First-principles data

Calculations on CdZnTeSe (space group R3m) (+1.2% shear deformation between [1-100] and [0001]) with PBEsol yield an electron effective mass m* of 0.07 mₑ.

Calculations on HfVCSi (space group R3m) with PBEsol yield a volumetric mass density of 8.435 g/cm3, an average distance from each atom to its closest neighbor of 2.230 angstrom, a lattice parameter along the a axis of 3.079 angstrom, a cell length c of 19.38 angstrom and a mean bond length between the V site and its 3 nearest neighbours of 2.051 angstrom.

With PBE, we obtain for CsCl-type YCu a mean density of states in a window of roughly ±0.2 eV centred on E$_{F}$ of 0.597 states/eV per atom and a mean Fermi speed of 5.738 10⁵ m/s.

With LAK, we obtain for a sheet of NiClI (remark: doubtful) a conduction band minimum below the vacuum level of 4.1 eV.

With MACE-MPA-0 (machine-learned potential), we obtain for Zr5NbN6 (space group P-3m1) a bulk modulus of 258 GPa.

With EAM (force field), we obtain for Cu$_{2}$Pt$_{3}$ (space group P-3m1) a single-crystal elastic constant C44 of 43.84 GPa, a VRH Poisson's ratio of 0.426, a longitudinal acoustic velocity (polycrystalline average) of 3.803 km/s, a v$_{t}$ (polycrystal) of 1.362 km/s and a Debye temperature derived from elastic moduli of 191.7 K.

With PBEsol, we obtain for FeRuCo2Ni2 (space group Pm) (+2% uniaxial strain along [010]) a mean density of states in a window of roughly ±0.2 eV centred on E$_{F}$ of 1.396 states/eV per atom, a spin polarization ratio near the Fermi energy of -25.71 % and a maximum local spin moment of 2.370 Bohr magnetons.

Calculations on α-LiAlO$_{2}$ with PBE yield a lattice parameter along the a axis of 2.825 angstrom, a cell length c of 14.34 angstrom, a volumetric mass density of 3.314 g/cm3 and an average distance from each atom to its closest neighbor of 1.977 angstrom. Experimentally, it has a = 2.801, c = 14.214 Å (α, NaHF2 type) and a density of 3.4 g/cm³ (α, theoretical density).